We ran r²SCAN+rVV10 on strontium indium bismuth phosphide (Sr<sub>2</sub>In<sub>2</sub>Bi<sub>2</sub>P) (C2/m) and found that its C<sub>44</sub> is 23.2 GPa, its C<sub>55</sub> is 21.7 GPa, its C<sub>66</sub> is 9.4 GPa, its C<sub>15</sub> is 14.2 GPa, its C<sub>25</sub> is -7.5 GPa and its C<sub>35</sub> is -6.5 GPa.